DFT results

Formula, Space group, Case, Method, Remark, Result
Ag2TeI6, P-31m, -, rVV10, doubtful, orientationally averaged effective hole mass (harmonic average) 0.726 m0
orthorhombic CaZnS₂, Pmmn, -, GGA-PBEsol, -, orientationally averaged effective hole mass (harmonic average) 0.467 m0
SbAsTe3, Pnma, -, PBEsol+D3, -, orientationally averaged effective hole mass (harmonic average) 0.230 m0
tetragonal ZnGa₂SiAs₄, I4̄2m, -, GGA-PBEsol, -, orientationally averaged effective hole mass (harmonic average) 0.129 m0; Voigt–Reuss–Hill shear modulus 43.61 GPa; Hill-averaged Young's modulus 108.9 GPa; elastic stiffness c11 112.8 GPa; elastic stiffness c12 51.05 GPa; elastic stiffness c13 52.60 GPa
ZrSnTe4, Cmc21, -, r2SCAN+rVV10, -, orientationally averaged effective hole mass (harmonic average) 0.412 m0
orthorhombic CdZn₄SeTe₄, Imm2, -, GGA-PBEsol, -, orientationally averaged effective hole mass (harmonic average) 0.188 m0; Voigt–Reuss–Hill shear modulus 22.28 GPa; Hill-averaged Young's modulus 58.30 GPa; ν_H 0.308; longitudinal wave velocity of the polycrystalline aggregate 3.742 km s⁻¹
BaPb2Sc4O9, R-3m, -, LDA, -, orientationally averaged effective hole mass (harmonic average) 1.587 m0
orthorhombic AlGaTiO₅, Cmc2₁, -, GGA-PBEsol, -, orientationally averaged effective hole mass (harmonic average) 1.151 m0; alloy formation enthalpy from the Cmcm parent compounds Al₂TiO₅ and Ga₂TiO₅ 3.733 meV/atom
Al2PBi, I-42d, -, MS-PBEl, -, orientationally averaged effective hole mass (harmonic average) 0.256 m0
CaY2Se4, Imma, -, LDA, -, orientationally averaged effective hole mass (harmonic average) 0.595 m0
rhombohedral Ga₂SnI₆, R3, -, GLLB-SC, -, orientationally averaged effective hole mass (harmonic average) 1.325 m0
orthorhombic KCaClBr₂, Cmcm, -, r2SCAN+D3(BJ)-ATM, -, orientationally averaged effective hole mass (harmonic average) 1.415 m0
WMoS3Te, Pm, -, TASK, -, orientationally averaged effective hole mass (harmonic average) 0.974 m0
Sn2ZrF8, C2/m, "sheet, 2 layers", HISS, doubtful, orientationally averaged effective hole mass (harmonic average) 2.118 m0
monoclinic Al₅As₃Sb₂, Cm, -, MS0, -, orientationally averaged effective hole mass (harmonic average) 0.374 m0
RbK2Tl3I6, C2/m, -, HSE, -, orientationally averaged effective hole mass (harmonic average) 1.200 m0; alloy formation enthalpy from the R3̄m parent compounds RbTlI₂ and KTlI₂ 0.832 meV/atom